Calculated properties

DFT-r2SCAN gives MgCu2Se2 (P-3m1, no. 164) an enthalpy of formation of -0.61 eV/atom.